DFT (r2SCAN) gives the (101) surface of Pt5Si4 (I4/m) a vacuum work function of 5.0 eV.

DFT (PBEsol) predicts that TaW3 (C2/m) has a rigidity modulus of 135 GPa and a Young's modulus of 351 GPa.

hybrid DFT (HSE06) gives As2Ca4GaNaTe3 (P21/c) a calculated band gap of 1.9 eV.

r2SCAN+U gives CuLi15Ni4O32P8 (P1) a bulk modulus of 58 GPa.

r2SCAN+rVV10 predicts that CsIn11Sc12Se36Ta4 (C2/m) has a mean atomic volume of 29 Å³/atom.

r2SCAN+rVV10 predicts that O11Ta2W2 (C2) has a calculated band gap of 3.0 eV.

DFT (r2SCAN) gives Ti3GeO8 (C222) a net magnetization of 0.0 Bohr magnetons per atom.

DFT (r2SCAN) predicts that CuIr7O17 (P-1) has a net magnetization of 0.0 Bohr magnetons per atom.